Calculated properties

amorphous SiO2 with 4.1×10¹⁴ OH/cm², MoO2Cl2 adsorbed on a full inhibitor layer of pivalic acid (bound by tBuCOOH + OH* → C5H9O2* + H2O; 2.8 per nm²), lateral cell area: 1.45 nm²; transition-state theory on HSE06-D3(BJ)//r²SCAN+rVV10 (remark: not checked against measurements; one patch of a glass that a learned potential made; the slab has a lower form; with estimated vibrations); molecular desorption activation energy from the local Arrhenius slope at 400 °C 0.69 eV; log10 of the rate coefficient for molecular desorption in s⁻¹ at 250 °C 11.1; log10 of the rate coefficient for molecular desorption in s⁻¹ at 400 °C 12.6
β-Si3N4(0001) with 6.0 × 10¹⁴ cm⁻² OH and 6.0 × 10¹⁴ cm⁻² NH, acetic acid adsorbed, lateral cell area: 1.50 nm²; transition-state theory on HSE06-D3(BJ)//r²SCAN+rVV10 (remark: not checked against measurements; the slab has a lower form); molecular desorption activation energy from the local Arrhenius slope at 250 °C 0.68 eV; log10 of the rate coefficient for molecular desorption in s⁻¹ at 150 °C 8.5; log10 of the rate coefficient for molecular desorption in s⁻¹ at 250 °C 10.1; log10 of the rate coefficient for molecular desorption in s⁻¹ at 350 °C 11.2; log10 of the rate coefficient for molecular desorption in s⁻¹ at 450 °C 11.9